{"formula": "GaNbS₂Se₂", "sg": "Pm, no. 6", "case": "isolated sheet, layer count 2", "xc": "HSE06", "computed band gap [eV]": 0.0}
{"formula": "La₄Pt₄Bi₃Sb", "sg": "P4̄3m, no. 215", "xc": "MACE-MPA-0+D3(BJ) (machine-learned potential)", "transverse speed of sound in a polycrystal [km/s]": 1.761, "elastic Debye temperature [K]": 197.3}
{"formula": "Bi2Te2Se", "sg": "R-3m", "case": "sheet, 1 layer", "xc": "LDA", "cleavage energy [J/m²]": 0.3}
{"formula": "GeSi₂N₄", "sg": "P2₁/m, no. 11", "case": "(0 1 0)-oriented surface, 4.4 Å thick", "xc": "PBEsol", "surface energy [J/m²]": 2.7}
{"formula": "SiGe₅N₈", "sg": "Pm, no. 6", "case": "neutral germanium vacancy (V_Ge) (site 3 of 5), 28-atom supercell, elemental reference states", "xc": "r²SCAN+rVV10", "remark": "doubtful: it includes the strain energy of another functional's geometry", "formation energy [eV]": 9.1}
{"formula": "PtCu6", "sg": "C2/m", "xc": "r²SCAN", "density of states within about 0.2 eV of the Fermi level [states/eV per atom]": 0.305}
{"formula": "VNbC2", "sg": "R-3m", "case": "neutral Nb vacancy, 28-atom cell, from the pure elements", "xc": "PBE", "formation energy [eV]": 4.3}
{"formula": "Ag3In2BiO6", "sg": "C2/m", "xc": "PBE", "mean distance from In to its 6 nearest neighbours [Å]": 2.225, "mean distance from Bi to its 6 nearest neighbours [Å]": 2.376}
{"formula": "InAlGa4N6", "sg": "Cm", "xc": "PBEsol", "mean electron effective mass [electron masses]": 0.16}
{"formula": "GeSb₂SeTe₃", "case": "isolated sheet", "xc": "PBE0@PBE", "remark": "doubtful", "electron affinity [eV]": 4.7}
{"formula": "In₂Te₂S", "sg": "Cm, no. 8", "case": "(0 1 0)-oriented surface, 6.4 Å thick", "xc": "MACE-MPA-0 (machine-learned potential)", "surface energy [J/m²]": 0.3}
{"formula": "GeSi₃", "sg": "P2/m, no. 10", "case": "(0 0 1)-oriented surface, 20.1 Å film with H-terminated surfaces", "xc": "revPBE", "remark": "doubtful", "surface energy relative to the bulk and H2 molecules [J/m²]": 0.257}